First-principles data

With HISS, we obtain for Ba₂Ir₂Al₇In (space group P2/m) a BaIrIn₄–BaIrAl₄ mixing energy (Pmma endmembers as reference) of 62.04 meV atom⁻¹.